{"compound": "CaZn2BiSb", "space_group": "#156", "method": "r²SCAN+rVV10", "V/N [Å^3/atom]": 26}
{"compound": "Sr2CaAs2", "space_group": "#164", "method": "r²SCAN+rVV10", "V/N [Å^3/atom]": 31}
{"compound": "CsK2Au3P2", "space_group": "#166", "method": "r²SCAN+rVV10", "V/N [Å^3/atom]": 27}
{"compound": "Cr3RuRh2", "space_group": "#123", "method": "r²SCAN", "V/N [Å^3/atom]": 14}
{"compound": "ScAu5", "space_group": "#65", "method": "r²SCAN", "V/N [Å^3/atom]": 18}
{"compound": "Ti2VSe4", "space_group": "#12", "method": "r²SCAN", "V/N [Å^3/atom]": 20}
{"compound": "Ta5RhIr4", "space_group": "#123", "method": "r²SCAN", "V/N [Å^3/atom]": 16}
{"compound": "La2Ni4RhSb3", "space_group": "#115", "method": "r²SCAN", "V/N [Å^3/atom]": 19}
{"compound": "LaCuNb2O7Cl", "space_group": "#55", "method": "r²SCAN", "V/N [Å^3/atom]": 15}
{"compound": "Pb2Ir2O7", "space_group": "Fd-3m", "method": "r²SCAN", "V/N [Å^3/atom]": 12}
{"compound": "Rh17Ge22", "space_group": "I-42d", "method": "r²SCAN", "V/N [Å^3/atom]": 16}
{"compound": "Ba8La4Cu12O27", "space_group": "#12", "method": "r²SCAN", "V/N [Å^3/atom]": 14}
{"compound": "Rb2KIrF6", "space_group": "#225", "method": "r²SCAN", "V/N [Å^3/atom]": 18}
{"compound": "Tl2BiInBr6", "space_group": "#146", "method": "r²SCAN+rVV10", "V/N [Å^3/atom]": 35}
{"compound": "MgAuZnGa", "space_group": "R3m", "method": "r²SCAN", "V/N [Å^3/atom]": 18}
{"compound": "Ag5Zn2Al4", "space_group": "#12", "method": "r²SCAN", "V/N [Å^3/atom]": 17}
{"compound": "Sr2AgSn3", "space_group": "#69", "method": "r²SCAN", "V/N [Å^3/atom]": 31}
{"compound": "Fr3Cu2Cl8", "space_group": "#12", "method": "r²SCAN+rVV10", "V/N [Å^3/atom]": 32}
{"compound": "HfTa2NbC4", "space_group": "#10", "method": "r²SCAN", "V/N [Å^3/atom]": 11}
{"compound": "Ra2CuO3", "space_group": "#71", "method": "r²SCAN", "V/N [Å^3/atom]": 18}
{"compound": "Ra2GdCu2CoO7", "space_group": "#47", "method": "r²SCAN+U", "V/N [Å^3/atom]": 14}
{"compound": "YMn4Ga8", "space_group": "#139", "method": "r²SCAN", "V/N [Å^3/atom]": 16}
{"compound": "K2PbTe3O12", "space_group": "#166", "method": "r²SCAN", "V/N [Å^3/atom]": 15}
{"compound": "LuBiO4", "space_group": "#14", "method": "r²SCAN", "V/N [Å^3/atom]": 13}